Computed values

KBiS2(11-20)/MgTe(10-10) heterojunction / r2SCAN+rVV10 with HSE06 band edges (remark: this method missed its lab check) / CBO (film − the substrate): -1.83 eV
MgSiAs2(001)/GaAs(100) heterojunction, fit 2 / r2SCAN+rVV10 with HSE06 band edges (remark: not checked against measurements) / CBO (film − the substrate): 0.08 eV
BAs(110)/BiInO3(010) heterojunction / r2SCAN+rVV10 with HSE06 band edges (remark: this method missed its lab check) / CBO (film − the substrate): 0.22 eV
F-43m GaAs(111)B on F-43m AlP(111)A, fit 3 / r2SCAN+rVV10 (remark: not checked against measurements) / CBO (film − the substrate): 0.12 eV
Fm-3m PbS(110) on R-3m RbErO2(10-14) / r2SCAN+rVV10 with HSE06 band edges (remark: 4f levels left out; this method missed its lab check) / CBO (film − the substrate): -2.86 eV
PbSe(110)/SrNb2O6(010) heterojunction / r2SCAN+rVV10 with HSE06 band edges (remark: this method missed its lab check) / CBO (film − the substrate): -0.84 eV
PbS(100)/AlP(110) heterojunction / r2SCAN+rVV10 with HSE06 band edges (remark: this method missed its lab check) / CBO (film − the substrate): -0.96 eV
CaAgAs(0001)/BaNiF6(11-20) heterojunction / r2SCAN+rVV10 with HSE06 band edges / CBO (film − the substrate): -0.09 eV
PbS(100)/tetragonal GeO2(100) heterojunction / r2SCAN+rVV10 with HSE06 band edges (remark: this method missed its lab check) / CBO (film − the substrate): 0.59 eV
Ia-3 Sc2O3(100) on Fm-3m PbS(100) / r2SCAN+rVV10 with HSE06 band edges (remark: this method missed its lab check) / CBO (film − the substrate): 2.69 eV
I4/mmm Bi2O2Se(112) on P42/n Ag4SiO4(111) / r2SCAN+rVV10 with HSE06 band edges / CBO (film − the substrate): -0.74 eV
Bi2O2Se(112)/BaO2(110) heterojunction / r2SCAN+rVV10 with HSE06 band edges / CBO (film − the substrate): -2.47 eV
trigonal SiO2(01-11)/Bi12GeO20(100) heterojunction / r2SCAN+rVV10 with HSE06 band edges (remark: this method missed its lab check) / CBO (film − the substrate): 3.28 eV
Nd2O2Se(0001)/Bi2Te2Se(0001) heterojunction / r2SCAN+rVV10 with HSE06 band edges (remark: 4f levels left out; this method missed its lab check) / CBO (film − the substrate): 3.04 eV
PtS(101)/PbSe(100) heterojunction / r2SCAN+rVV10 with HSE06 band edges (remark: this method missed its lab check) / CBO (film − the substrate): 0.76 eV
Bi2O2Se(101)/SnF4(001) heterojunction / r2SCAN+rVV10 with HSE06 band edges (remark: this method missed its lab check) / CBO (film − the substrate): 0.52 eV
PbF2(111)/DyCl3(010) heterojunction / r2SCAN+rVV10 with HSE06 band edges (remark: 4f levels left out; this method missed its lab check) / CBO (film − the substrate): 0.89 eV
HfSe2(0001)/PbSe(111) heterojunction / r2SCAN+rVV10 with HSE06 band edges (remark: this method missed its lab check) / CBO (film − the substrate): -0.18 eV
Bi2O3(10-1)/SrBi2Ta2O9(100) heterojunction / r2SCAN+rVV10 with HSE06 band edges / CBO (film − the substrate): 0.43 eV
TlBr(100)/Cu2CdSiTe4(001) heterojunction / r2SCAN+rVV10 with HSE06 band edges (remark: this method missed its lab check) / CBO (film − the substrate): 0.32 eV